Calculated properties

Task: estimate the PBEsol result for the point defect Cl_{Se} (site 2 of 4) in Cd3Hg3S2Se4 (P3m1, #156) (on 1 of 12 sublattice sites).
Answer: calculated gap between the highest occupied and lowest unoccupied levels 0.000 eV

Task: estimate the PBE result for a neutral P vacancy (site 2 of 3) in In3P2Sb (P2) (24-atom cell).
Answer: calculated gap between the highest occupied and lowest unoccupied levels 0.000 eV

Q: What does PBE+D3(BJ) give for Tl2Ga2SSe3 (P3m1, #156)?
A: The calculated gap between the highest occupied and lowest unoccupied levels is 0.000 eV.

Q: What does rev-vdW-DF2 give for a neutral P vacancy (next to 6 Ag and 3 Ca) in Ca3Ag3P2As (P3) (27-atom cell)?
A: The calculated gap between the highest occupied and lowest unoccupied levels is 0.000 eV.

Task: estimate the PBEsol+D3 result for the point defect Sb_{Se} (site 1 of 3) in Al2Se3 (aluminum selenide) (Cc, #9) (x_Sb = 16.7%).
Answer: calculated gap between the highest occupied and lowest unoccupied levels 0.000 eV

Task: estimate the SCAN result for the point defect Mo_{W}^0 in W2MoSi6 (C222, #21) (calculated in a cell of 36 atoms).
Answer: calculated gap between the highest occupied and lowest unoccupied levels 0.128 eV

Q: What does PBEsol give for the point defect Se_{Bi} in InAlAsBi (R3m, #160) (x_Se = 14.3%)?
A: The calculated gap between the highest occupied and lowest unoccupied levels is 0.000 eV.

Q: What does r2SCAN0 give for the point defect N_{i}^0 in In3AlN4 (P3m1, #156) (calculated in a cell of 32 atoms)?
A: The calculated gap between the highest occupied and lowest unoccupied levels is 0.000 eV, the cell spin magnetic moment is 1 μB and the highest spin moment of any atom is 0.506 μB.

Task: estimate the HSE06 result for the point defect V_{P}^0 in zincblende indium phosphide (calculated in a cell of 32 atoms).
Answer: calculated gap between the highest occupied and lowest unoccupied levels 0.000 eV

Q: What does r2SCAN give for rocksalt tin telluride (Fm-3m, #225)?
A: The calculated gap between the highest occupied and lowest unoccupied levels is 0.137 eV.

Q: What does r2SCAN give for the point defect Ge_{Ga} in Cu2InGaTe4 (I-4, #82) (on 1 of 4 sublattice sites)?
A: The calculated gap between the highest occupied and lowest unoccupied levels is 0.000 eV.

Task: estimate the PBE result for the point defect Mg_{Cd} (site 2 of 2) in Cd2InVAs4 (I-4, #82) (on 1 of 8 sublattice sites).
Answer: calculated gap between the highest occupied and lowest unoccupied levels 0.000 eV